We ran RPBE on Ni₂Pd₄AgAu₃(001) in P4mm and found that its DFT-RPBE adsorption energy E_ads of O is 2.30 eV, its E_ads of OOH (RPBE) is 4.09 eV and its DFT-RPBE adsorption energy of atomic oxygen minus that of OOH is -1.79 eV.
We ran RPBE on NiInRh₂O₆(0001) in R3 (slab: large) and found that its DFT-RPBE adsorption energy E_ads of O is 2.67 eV, its E_ads of OOH (RPBE) is 3.63 eV and its DFT-RPBE adsorption energy of atomic oxygen minus that of OOH is -0.96 eV.
When the (0001) facet of tin sesquiselenide (Sn₂Se₃) in R3̄m (slab: large) is calculated with RPBE, the DFT-RPBE adsorption energy E_ads of O is 2.19 eV.
We ran RPBE on the (112) surface of SmRh2Ge2 in P4/nmm and found that its DFT-RPBE adsorption energy E_ads of O is -0.30 eV, its E_ads of CO (RPBE) is -1.48 eV and its DFT-RPBE adsorption energy of atomic oxygen minus that of CO is 1.18 eV.
When Sc₃ON₂(001) in Immm is calculated with RPBE, the DFT-RPBE adsorption energy E_ads of O is -0.53 eV.
When NaCu₃Ti₄O₁₂(100) in Im3̄ (slab: large) is calculated with RPBE, the DFT-RPBE adsorption energy E_ads of O is 2.56 eV, the E_ads of OOH (RPBE) is 3.86 eV and the DFT-RPBE adsorption energy of atomic oxygen minus that of OOH is -1.30 eV.
When the (112) surface of LiCu3 in I4/mmm is calculated with RPBE (remark: relaxed again to a volume 9% larger than its try's), the DFT-RPBE adsorption energy E_ads of O is -0.03 eV, the E_ads of CO (RPBE) is -0.66 eV and the DFT-RPBE adsorption energy of atomic oxygen minus that of CO is 0.64 eV.
When La₆Nd₄Ir₂₃(0001) in P3̄m1 is calculated with RPBE, the DFT-RPBE adsorption energy E_ads of O is -1.07 eV, the DFT-RPBE adsorption energy E_ads of N is -0.63 eV and the difference in energy of adsorption (N minus O) at the GGA-RPBE level is 0.44 eV.
We ran RPBE on the (0001) surface of MgNi21Pt42Ag8 in P3m1 (slab: large) and found that its DFT-RPBE adsorption energy E_ads of O is 2.44 eV, its E_ads of OOH (RPBE) is 4.36 eV and its DFT-RPBE adsorption energy of atomic oxygen minus that of OOH is -1.92 eV.
When KIr₂O₄(010) in Pmmn (slab: large) is calculated with RPBE, the DFT-RPBE adsorption energy E_ads of O is 3.01 eV.
We ran RPBE on L12-ordered CoNi₃(111) (slab: large) and found that its DFT-RPBE adsorption energy E_ads of O is 0.23 eV.
We ran RPBE on KPd₄Se₂Cl₄(001) in P4̄2m (slab: large) (remark: relaxed again to a volume 11% larger than its try's) and found that its DFT-RPBE adsorption energy E_ads of O is 3.71 eV.
We ran RPBE on MgNi₄Zn₅Ge₂ in Imma (remark: −0.14 eV on another face) and found that its DFT-RPBE adsorption energy E_ads of O is -0.40 eV.
When Ni₆Cu₁₂O(001) in P2₁/m (slab: large) is calculated with RPBE, the DFT-RPBE adsorption energy E_ads of O is 1.22 eV, the E_ads of OH (RPBE) is 0.41 eV and the DFT-RPBE adsorption energy of atomic oxygen minus that of OH is 0.81 eV.
We ran RPBE on Ag₃Au₈ in C2/m and found that its DFT-RPBE adsorption energy E_ads of O is 2.33 eV and its E_ads of OH (RPBE) is 1.16 eV.
We ran RPBE on Fe₃Ga₂(001) in P4/mmm and found that its DFT-RPBE adsorption energy E_ads of O is 0.60 eV.